Computed values

hybrid DFT (HSE06) run on polar Pca2₁ Hf0.5Zr0.5O2 with cation-site fractions of 3.12% Sr and 3.12% W, zero stress, single Hf15Zr15SrWO64 SQS, single domain, axis 1 ∥ long axis, axis 3 ∥ P (fluorite reference) (remark: not checked against measurements) finished: e33 piezoelectric coefficient = -1.65 C m⁻², e31 piezoelectric coefficient = -2.90 C m⁻², e32 piezoelectric coefficient = -1.81 C m⁻², e15 piezoelectric coefficient = -0.45 C m⁻², e24 piezoelectric coefficient = 0.56 C m⁻²
rev-vdW-DF2 run on CH3OH* → CH2OH* + H* on Ru(10-15) at a DMPD precoverage of 1.2 nm⁻², 1.69 nm² cell, dmpd: 2,4-dimethylpentadienyl (remark: this method missed its lab check on clean surfaces' barriers; any barrier to entering the layer is left out) finished: apparent activation energy relative to the gas-phase reactant = -0.42 eV
RPBE//rev-vdW-DF2 run on NH2 on the (321) surface of molybdenum precovered with 3.0 (CH3)3CN species per nm², slab area 1.67 × 10⁻¹⁴ cm² per cell (remark: the same calculation in rev-vdW-DF2 missed its lab check on clean surfaces; the layer has a lower arrangement that the search missed; the search may have missed a lower arrangement of the layer) finished: E_form using NH3 gas and H2 gas as references = -0.93 eV
HSE06-D3//r2SCAN+rVV10 run on HfCp(NMe2)3 adsorbed on Si(111), with one Cl on each top Si atom, undissociated, 0.87 molecules/nm² (remark: not checked against measurements; the gap nearly closes, so it's sensitive to the cell and method) finished: adsorption energy E_ads (negative = exothermic) = -0.66 eV
r2SCAN+rVV10 run on a single Os adatom on Au(111) finished: nearest-neighbour distance to Au at the preferred adsorption site = 2.57 angstrom, adatom height at the lowest-energy site, relative to the outermost atom of the clean surface = 1.74 angstrom, net atomic charge from Bader analysis at the most stable site = 0.31 e, abs(μ_spin) on the adatom (Hirshfeld, lowest site) = 3.04 Bohr magnetons, ΔE_hcp-fcc = 0.087 eV
hybrid DFT (HSE06) run on baddeleyite (zirconia), Cd(Zr), spin magnetic moments of 2 and 1 μB in charge states +2 and +1, respectively (remark: the same atoms are lower as another defect) finished: total mass-weighted distortion ΔQ (+2/+1) = 2.79 amu^½ Å, maximum atomic displacement between charge states +2 and +1 = 0.18 angstrom
RPBE//rev-vdW-DF2 run on reaction 2 Pt(s) + SiH(CH3)3(g) → Pt2Si(s) + 1/2 C(s) + 5/2 CH4(g) (remark: not checked against measurements) finished: electronic contribution to the reaction energy = -2.47 eV, reaction free energy ΔG(T = 200 °C, pi = 1 bar for each gas) = -3.18 eV, reaction free energy ΔG(T = 300 °C, pi = 1 bar for each gas) = -3.33 eV, reaction free energy ΔG(T = 400 °C, pi = 1 bar for each gas) = -3.48 eV
r2SCAN with a full core hole run on amorphous In-Ga-Zn-O (In:Ga:Zn = 1:3:2), O atom (neighbours Zn at 1.87 Å (which has 4 O), Zn at 1.97 Å (4 O), In at 2.03 Å (5 O); 3.18 Å from the defect) at an O vacancy (charge +2; the missing O was bonded to 2 In and 2 Zn; nearest metals In at 2.0 Å, In at 2.2 Å, Zn at 2.7 Å, Zn at 3.2 Å and Zn at 3.7 Å), broadened by 1 eV, energy scale aligned to the experimental peak of ZnO (remark: such values missed their lab check; a learned potential made the glass) finished: photon energy at which the O K-edge absorption cross section first reaches 0.25 Mb = 531.20 eV, spectral centroid Ec of the oxygen K-edge absorption in the range 528 to 548 eV = 538.50 eV, 1st peak energy in O K-XANES (of 4 peaks) = 534.0 eV, O K-edge photoabsorption peak location (no. 2 of 4) = 538.2 eV, O K-edge absorption peak energy (3rd of 4 peaks) = 542.0 eV, O K-edge XANES peak energy (peak 4 of 4) = 544.0 eV
DFT (r2SCAN) run on amorphous In-Ga-Zn-O (In:Ga:Zn = 2:3:1), O atom (bonded to 2 In and 1 Ga; to 3 In and 1 Ga without the defect; 2.64 Å from the defect) at an O vacancy (charge 0; the missing O was bonded to 3 In and 1 Ga; nearest metals In at 1.7 Å, In at 2.3 Å, Ga at 2.5 Å, Ga at 2.8 Å and In at 2.8 Å) (remark: not checked against measurements; a learned potential made the glass; with the core hole its sign may differ) finished: O 1s BE shift (initial state only) vs. mean O BE of the defect-free film = -0.07 eV, initial-state contribution to the O 1s binding energy shift, referenced to the same atom with no defect present = 0.00 eV
LAK on r2SCAN geometries run on amorphous In-Ga-Zn oxide (In:Ga:Zn = 4:1:1), O atom (bonded to 3 In at 2.06 to 2.11 Å), defect-free, quenched sample 5 (remark: such values missed their lab check; a learned potential made the glass) finished: ¹⁷O quadrupole coupling constant (C_Q) = 4.98 MHz
hybrid DFT (HSE06) run on N dangling bond (backed by two Si) with added F near the interface of Si3N4 on the polar faces of GaN, interface 1, GaN (0001) (Ga face)/amorphous Si3N4, d = 2.7 Å into the Si3N4 (remark: one site in one model; shallow levels aren't counted; a lower structure may be missing; the passivant doesn't stay bonded at the defect; the defect moves or rebonds away from this site) finished: equilibrium charge state with EF = E_VBM of GaN = 0.00 e, q(EF = E_CBM), GaN = -2 e
RPBE//rev-vdW-DF2 run on AlH(CH3)2 adsorbed on Al-terminated θ-CuAl2(001) precovered with 2.2 Me-amd per nm², 1.83 nm² cell, Me-amd: N,N'-dimethylacetamidinate (remark: the same calculation in rev-vdW-DF2 missed its lab check on clean surfaces; the layer has a lower arrangement that the search missed; the clean surface's cell may differ in width) finished: change in adsorbate binding energy from the clean surface (positive = weakened, negative = strengthened) = 0.16 eV
DFT (r2SCAN) run on boron arsenide (BAs) in F-43m, cubic, (110)[001] shear loading, all other σij = 0 finished: deformation energy (1.4% strain in shear) = 1.3 meV per atom, deformation energy (3.5% strain in shear) = 8.2 meV per atom, deformation energy (7% strain in shear) = 32.7 meV per atom, deformation energy (10.5% strain in shear) = 73.2 meV per atom, deformation energy (14% strain in shear) = 129.1 meV per atom, deformation energy (17.5% strain in shear) = 199.4 meV per atom
r2SCAN+rVV10 run on hydroxylated w-ZnO(0001) with a bridging OH density of 5.6 nm⁻², band of the bend of OH bonded to three Zn (the higher in wavenumber of 2 such; 4 modes per cell) at the reacting site before the step O-H* + HfCl4 → O-HfCl3* + HCl, computational cell 1.1 nm² in area (remark: such values missed their lab check in r2SCAN+rVV10; the slab has an unscreened polarization field) finished: intensity-weighted mean harmonic frequency = 590 cm⁻¹, harmonic wavenumber after deuteration (H → D) = 442 cm⁻¹
B3LYP-D4/C-PCM run on the second transition state in the aqueous cleavage of the Si-Ge bond of Si(GeH3)(OH)2-GeH3 (a cluster model of SiGe) by OH⁻, 1 further explicit water, etchant at 1 mol/L, associative path; at this point: Si-Ge breaks finished: Si–Ge_LG distance (LG: leaving group) = 2.913 angstrom, magnitude of the imaginary vibrational frequency = 66 cm⁻¹
r2SCAN with HSE06 band edges run on YAl3N4 in Cm, monoclinic, K(i), ordered alloy (remark: a lower state may be missing; a further charge may be stable) finished: most positive thermodynamically stable charge state = 1 e, q_min (lowest stable charge state) = 0.00 e